First-principles data

At the HSE06//r2SCAN+rVV10 level, the removal of one surface atom as SiCl4(g) on Si(110), with one H on each top Si atom, after adsorbing 4.8 HCl per nm² (1.25 nm² cell) (remark: not checked against measurements; a rebuilt layer, which a real surface needn't reach; an upper bound) shows a removal energy (at the easiest site found, with any ligands taken from the surface) of 1.68 eV.

According to LDA, Be-alloyed rock-salt MgO containing 1 Be in place of Mg per 16 formula units ((111) film clamped to the lattice of TiN, space group Cm, pseudocubic axes a ≤ b ≤ c) (remark: not checked against measurements) has a lattice constant a of 4.161 Å, a lattice constant b of 4.162 Å, a lattice constant c of 4.162 Å, a volume per formula unit of 18.02 Å³ and a largest deviation of a cell angle from 90° of 0.5 degrees.

At the r²SCAN level, one impact of a neutral 14 eV Ar atom on (0001) facet of a graphite crystal (incident at 60° from the normal, on a line that passes 1.38 Å from C at the top and 1.31 Å from C at the top, slab at 0 K, at the moment of the greatest force on the projectile) (remark: not checked against measurements; one trajectory, not a mean) shows a potential energy (relative to the slab at rest and the projectile far away) of 2.66 eV.

According to r2SCAN+rVV10//rev-vdW-DF2, the Al(N(CH3)2)Cl adspecies on (110)-oriented RhAl ending in a mixed Al/Rh layer (remark: the same calculation in rev-vdW-DF2 missed its lab check) has a formation energy (against Al(s), CH4(g), NH3(g), HCl(g) and H2(g)) of -1.72 eV.

At the r2SCAN+rVV10 level, Hf0.5Zr0.5O2 in the polar orthorhombic Pca2_1 phase ((101) film at -3% biaxial strain, one quasi-random Hf16Zr16O64 cell, single domain, axis 1 the long one and 3 along the polarization as counted from fluorite) (remark: not checked against measurements) shows an elastic constant C44 of 101 GPa, an elastic constant C55 of 105 GPa and an elastic constant C66 of 152 GPa.

According to LC-ωPBE-D3(BJ)/SMD//B3LYP-D4, the aqueous cleavage of the Si-O bond of Si(CH3)2-O in the ring Si(CH3)2O(SiH2O)2 (a cluster model of a low-k organosilicate) by OH⁻ (3 further explicit waters, etchant at 1 mol/L, associative path) (remark: this method missed its lab check; the change with temperature is unreliable) has a log10 of the Eyring rate per bond in s⁻¹ (80 °C, 1 mol/L of etchant) of 1.5.

At the ωB97M-V//ωB97X-D3(BJ) level, gaseous Ni(EtCp)F (name: (ethylcyclopentadienyl)fluoronickel) (remark: not checked against measurements; the double hybrid and the other functionals disagree) shows a vertical electron affinity of 0.96 eV, an adiabatic electron affinity of 1.20 eV and an anion vertical detachment energy of 1.81 eV.

According to GGA-PBEsol, monoclinic (P21/c) Hf0.5Zr0.5O2 with La on 12.5% of the cation sites, Ce on 6.25% of the cation sites and compensating vacancies on 3.12% of the O sites (stress-free, one quasi-random Hf13Zr13La4Ce2O62 cell) (remark: not checked against measurements) has a mean optical permittivity of 5.19.

According to ωB97M-V//ωB97X-D3(BJ), gaseous GaMe(OiPr) (name: isopropoxo(methyl)gallium) has a root-mean-square radius of the extra electron's orbital in the relaxed anion of 2.1 Å.

According to r2SCAN on PBEsol geometries, Ta36Si24N40 with an amorphous structure (melt-quenched) (remark: a learned potential made the glass) has a density of states at the Fermi level of 0.29 states/(eV atom).

According to LAK on r2SCAN geometries, an O atom (neighbours Zn at 2.00 Å (which has 5 O), In at 2.21 Å (6 O), In at 2.24 Å (6 O), Zn at 2.36 Å (6 O); 2.41 Å from the defect) at interstitial H (charge 0; as H on metal; nearest metals Zn at 1.7 Å, In at 2.1 Å, In at 2.4 Å, In at 3.0 Å and In at 3.3 Å) in amorphous indium zinc oxide with an atomic In:Zn ratio of 1:1 (remark: a learned potential made the glass; the structure isn't a minimum in HSE06; this form is never the stable one in HSE06) has an isotropic ¹⁷O hyperfine coupling of -38.5 MHz, a principal ¹⁷O hyperfine value (smallest in size) of -13.0 MHz, a principal ¹⁷O hyperfine value (middle in size) of -13.5 MHz and a principal ¹⁷O hyperfine value (largest in size) of -88.9 MHz.

According to DD-PBE0, an interstitial H2 molecule in a-InZnO with In:Zn = 1:3 (Fermi level at the conduction band minimum, against H2 gas) (remark: a learned potential made the glass; not checked against measurements) has a standard deviation over sites beside voids of the formation energy (charge 0, where H2 stays whole) of 0.24 eV.

At the transition-state theory on rev-vdW-DF2//r2SCAN+rVV10 level, the reaction [C2H3O2]* + Ru(tmm)(CO)3 → [C2H3O2]Ru(tmm)(CO)2* + CO (Ru(tmm)(CO)3 = tricarbonyl(trimethylenemethane)ruthenium) at a full inhibitor layer of acetic acid (bound by AcOH → C2H3O2* + ½ H2; 7.6 per nm²), less one molecule per cell, on bare Ru(0001) (1.57 nm² cell, gas at 10 Pa) (remark: not checked against measurements; an unconfirmed saddle; with estimated vibrations) shows a log10 of the rate constant of the reaction from the adsorbed state in s⁻¹ (250 °C) of -9.4.

According to r2SCAN+rVV10//rev-vdW-DF2, an adlayer of RhCp on Rh(211) (1.78 nm² cell) (remark: not checked against measurements; the slab's lower magnetic state isn't used) has a mean formation energy per adsorbate (0.6 per nm², against Rh(s), CH4(g) and H2(g)) of 4.55 eV, a mean formation energy per adsorbate (1.1 per nm², against Rh(s), CH4(g) and H2(g)) of 4.41 eV, a mean formation energy per adsorbate (1.7 per nm², against Rh(s), CH4(g) and H2(g)) of 4.59 eV, a mean formation energy per adsorbate (2.2 per nm², against Rh(s), CH4(g) and H2(g)) of 4.60 eV, a mean formation energy per adsorbate (2.8 per nm², against Rh(s), CH4(g) and H2(g)) of 4.71 eV and a mean formation energy per adsorbate (3.4 per nm², against Rh(s), CH4(g) and H2(g)) of 4.85 eV.

At the harmonic transition-state theory on optB88-vdW//rev-vdW-DF2 level, surface decomposition of CH3CHCHC* to CH2CHCHC* + H* on the Si termination of tetragonal-phase WSi2(112) (remark: the same calculation in rev-vdW-DF2 missed its lab check on barriers) shows a log10 of the forward rate constant in s⁻¹ (200 °C) of 2.1, a log10 of the forward rate constant in s⁻¹ (300 °C) of 4.0 and a log10 of the forward rate constant in s⁻¹ (400 °C) of 5.4.

According to HSE06 on r2SCAN geometries, a Zn atom (bonded to 4 O and 1 H; to 4 O without the defect; 1.96 Å from the defect) at interstitial H (charge -1; as H on metal; nearest metals Ga at 1.6 Å, Zn at 2.0 Å, Zn at 2.8 Å, Zn at 2.9 Å and Zn at 3.1 Å) in amorphous gallium zinc oxide with an atomic Ga:Zn ratio of 1:5 (remark: such values missed their lab check; a learned potential made the glass; usually not the lowest form at this charge; includes a lasting rearrangement of the glass) has a quadrupole coupling C_Q of ⁶⁷Zn of 20.1 MHz.

At the HISS level, the Se_O defect in α-quartz SiO2 (P3221) (net spin 1 μB at charge -1 and 0 μB at charge -2, in a metastable form at charge -1) (remark: one charge is never the lowest (negative U); such barriers missed their lab check, and real ones can be far lower) shows a classical capture barrier from the configuration-coordinate curves (electron capture at charge -1) of 0.71 eV and a Marcus capture barrier (electron capture at charge -1) of 0.73 eV.

According to LAK on r2SCAN geometries, InP (space group F-43m) doped with 3.1×10²⁰ cm⁻³ S occupying 1.56% of the P sublattice (periodic array of neutral dopants, at the undoped r2SCAN+rVV10 lattice, no spin-orbit coupling) (remark: the same calculation in HSE06 missed its lab check) has a calculated change in the band gap (undoped host with as many electrons in jellium) of -0.003 eV.

According to HSE06 on r2SCAN geometries, an O atom (bonded to 4 In; 2.63 Å from the defect) at an O vacancy (charge 0; the missing O was bonded to 3 In; nearest metals In at 1.7 Å, In at 1.9 Å, In at 2.3 Å, In at 3.1 Å and Ga at 3.3 Å) in amorphous In-Ga-Zn oxide (In:Ga:Zn = 2:1:1) (remark: such values missed their lab check; a learned potential made the glass) has a quadrupole coupling C_Q of ¹⁷O of 3.26 MHz.

According to RPBE, H diffusion along the Σ3(111)[1-10] symmetric tilt GB in bcc Mo (remark: the same calculation in r2SCAN missed its lab check) has an activation energy including any defect formation (along [1-10]) of 0.55 eV, an activation energy including any defect formation (along [11-2]) of 0.55 eV, an activation energy in the easiest direction minus the bulk's of 0.39 eV and an activation energy in the easiest direction minus the bulk's, plus the segregation energy of -0.49 eV.

According to ωB97M-V//r2SCAN+rVV10, the reaction O-H* + O-Hf(NEtMe)3* → (O)2Hf(NEtMe)2* + HNEtMe (later ligand exchange; following O-H* + Hf(NEtMe)4 → O-Hf(NEtMe)3* + HNEtMe; the grafted Hf is bonded to two O of the surface) on m-ZrO2(-111) surface hydroxylated with 4.5 bridge-bonded OH per nm² (1.33 nm² cell) (remark: r2SCAN+rVV10 missed its lab check on barriers; other bonds change too) has an overall barrier (largest rise from any state to a later one, desorption included) of 1.68 eV.

At the DD-r2SCAN level, the N_O–Si_Hf complex in monoclinic HfO2 (in its lowest form at each charge) (remark: the supercell may bias an open shell's anisotropy; not checked against measurements) shows a lowest principal value of the elastic dipole (positive if it expands the crystal) (charge +2, Fermi level at the valence band top) of -10.3 eV, a middle principal value of the elastic dipole (positive if it expands the crystal) (charge +2, Fermi level at the valence band top) of 1.4 eV and a highest principal value of the elastic dipole (positive if it expands the crystal) (charge +2, Fermi level at the valence band top) of 15.4 eV.

According to RPA+rSE@PBEsol//r2SCAN+rVV10, CO adsorbed on the amorphous Al2O3 surface carrying 7.2 OH per square nanometre (coverage 0.90 per nm², intact) (remark: not checked against measurements; probably bound too strongly, as single excitations are large; one small patch, and a learned potential made the glass; the surface is metastable, as it has a lower form) has an adsorption energy (negative if bound) of -0.37 eV.

At the ωB97M-V//ωB97X-D3(BJ) level, dissociative electron ionisation of an isolated PtBr(CO) molecule into PtBr⁺, neutral CO and 2 outgoing electrons (remark: not checked against measurements) shows a thermochemical threshold energy at 0 K of 11.71 eV.

According to transition-state theory on r2SCAN+rVV10, the reaction SiH2I2 → SiH2I* + I* on TiN(100) (clean surface) (1.16 nm² cell, gas at 10 Pa) (remark: this method missed its lab check on sticking probabilities; no saddle was found; the product can fall back, so it assumes a further step that takes 1 s) has a log10 of the net rate per site in s⁻¹, ignoring competing reactions (150 °C) of -1.5, a log10 of the net rate per site in s⁻¹, ignoring competing reactions (250 °C) of -1.3, a log10 of the net rate per site in s⁻¹, ignoring competing reactions (350 °C) of -1.2 and a log10 of the net rate per site in s⁻¹, ignoring competing reactions (450 °C) of -1.1.

At the r2SCAN+rVV10 level, the reaction H2O(g) → O(surface) + H2(g) on initially bare Ge(100), with buckled dimers (p(2×2)), after adsorbing 12.5 O per nm² (1.28 nm² cell) (remark: this method missed its lab check on metals; a rebuilt layer, which a real surface needn't reach) shows a mean reaction energy (from zero up to this coverage) of -0.30 eV.

According to optB88-vdW//rev-vdW-DF2, the bond scission of adsorbed CH2C(C)NCHC that gives CHC(C)NCHC* and H* on nickel (111) (remark: the same calculation in rev-vdW-DF2 missed its lab check) has an activation barrier from the adsorbed reactant of 0.70 eV.

At the collision theory for hard spheres 5 Å across level, the gas-phase oxidative addition RhCp(CO) + SiH2Cl2 → Rh(SiH2Cl)CpCl(CO) (remark: not checked against measurements; no saddle was found, and the real rate may be far lower; may be far slower at low pressure) shows a log10 of an upper bound on the rate constant in cm³ molecule⁻¹ s⁻¹ (100 °C, high-pressure limit) of -9.6, a log10 of an upper bound on the rate constant in cm³ molecule⁻¹ s⁻¹ (200 °C, high-pressure limit) of -9.5, a log10 of an upper bound on the rate constant in cm³ molecule⁻¹ s⁻¹ (300 °C, high-pressure limit) of -9.5 and a log10 of an upper bound on the rate constant in cm³ molecule⁻¹ s⁻¹ (400 °C, high-pressure limit) of -9.4.

According to rev-vdW-DF2, Al3Sc(111) slab, Al/Sc-terminated, with adsorbed atomic I has a shortest bond from adsorbate I to surface Sc of 2.88 Å and a shortest bond from adsorbate I to surface Al of 3.02 Å.

According to r²SCAN, Cl substituting for Ni at the coincidence interface of Pnma NiSi(010) with Ta-terminated WC-type TaN(0001) (one solute atom per 1.42 nm², matched at 5:19 surface cells, rotated by 7.4°, TaN strained by 3.5% and -3%) (remark: not checked against measurements; an idealized interface, with no sites tried inside the TaN; the host has moments that may be an artifact; the conductor would break within itself first) has a free-surface segregation energy from a substitutional site in bulk NiSi (negative if bound) (solute on the TaN fracture surface) of -7.72 eV.

At the r2SCAN-D4//ωB97X-D3(BJ) level, the gas-phase dissociative ionization e⁻ + WMe5 → WMe4⁺ + CH3 + 2 e⁻ (remark: not checked against measurements) shows a thermochemical threshold energy at 0 K of 8.06 eV.

At the r²SCAN level, F solute at the Σ7(321)[-111] STGB of fcc Ir (substituting on the most open Ir site, one solute atom per 0.83 nm²) (remark: this method missed its lab check) shows a segregation energy from a substitutional site in bulk Ir (negative if bound) of -1.66 eV.